bare Cu(111), surface Cu atom (bonded to H and 9 Cu; level with the adsorbate-free surface's top heavy atom; one of 2 alike) beside the adsorbed product of the step NH2* → NH* + H* (earlier: NH2 is adsorbed alone), coverage 1.14 per nm²
functional: r2SCAN on r2SCAN+rVV10 geometries
remark: the product may have lower forms
Bader charge of Cu (ground state): 0.07 e
Bader charge of Cu (with the core hole, counting its charge): 0.55 e